Calculations on a substitutional lutetium impurity at the hafnium site (site 2 of 3) in ZrHf3S5Se3 (space group P3m1, no. 156) (1 in 9) with PBEsol (remark: doubtful: it includes the strain energy of another functional's geometry) yield a substitution energy of 0.13 eV.

Calculations on a neutral vacant tungsten site (next to 4 Ta and 4 W) in MoW7Nb2Ta2 (space group P3m1, no. 156) (36-atom cell, from the pure elements) with rMS-RPBEl (remark: doubtful: it includes the strain energy of another functional's geometry) yield a formation enthalpy of 4.22 eV.

With r2SCAN, we obtain for Pt2Nb(110) surface (space group Immm, no. 71) (6.8 Å film) a density of states within about 0.2 eV of the Fermi energy of 0.570 states/eV per atom.

Calculations on neutral interstitial nitrogen in Ag4Sc3Ge2 (space group P31m, no. 157) (27-atom cell) with PBEsol yield a density of states within about 0.4 eV of the Fermi energy of 0.458 states/eV per atom.

With r2SCAN, we obtain for TaZrSi (space group P4/nmm, no. 129) an E_form of -0.76 eV/atom.

Calculations on In3Au3S3Te2Se (space group Cm, no. 8) with PBEsol+D3(BJ) yield a density of states within about 0.4 eV of the Fermi energy of 0.310 states/eV per atom.

With PET-OMAD-S (machine-learned potential), we obtain for a neutral vacant indium site (12-fold site) in In5PdY3 (space group P31m, no. 157) (27-atom cell, from the pure elements) a formation enthalpy of 1.70 eV.

Calculations on a substitutional titanium impurity at the hafnium site in Al5IrHf (space group P4/mmm, no. 123) (1 in 4) with r2SCAN yield a density of states within about 0.4 eV of the Fermi energy of 0.327 states/eV per atom.

Calculations on Ag substituting for Ru in RuZnSn4 (space group I4/mcm) (1 in 4) with SevenNet-0 (machine-learned potential) yield a substitution energy of 1.00 eV.

Calculations on Pb substituting for Bi in a sheet of SiBiTe3 (1 in 6) with LDA (remark: doubtful) yield a net spin magnetisation per cell of 0.000 μB and a largest atomic spin magnetic moment of 0.000 μB.

With MS-B86bl, we obtain for AgScBaS2Se(110) surface (space group Cmcm, no. 63) (7.7 Å film) (remark: doubtful: it includes the strain energy of another functional's geometry) a γ_surf of 0.33 J m-2.

With r2SCAN-L, we obtain for Hf substituting for Ta (11-fold site) in TaRuB (space group Pmma) (1 in 12) (remark: doubtful: it includes the strain energy of another functional's geometry) a substitution energy of -0.89 eV.

Calculations on CrBr2(001) surface (space group P42/mnm, no. 136) (3.7 Å film) with r2SCAN yield a mean nearest-neighbour distance of 2.531 Å, a film thickness measured between the outermost atomic centers of 1.591 Å and a separation of the closest pair of atoms of 2.531 Å.

Calculations on BaSr2Te2S (space group C2/c) with HSE12s yield a bulk modulus of 37 GPa.

With HSE06, we obtain for MnKF4(010) surface (space group P21/c, no. 14) (3.8 Å film) a computed electronic band gap of 4.69 eV.

Calculations on the (110) surface of Y4RuPt3 (space group P4/mmm) (7.3 Å film) with HSE06 yield an electron work function of 3.47 eV.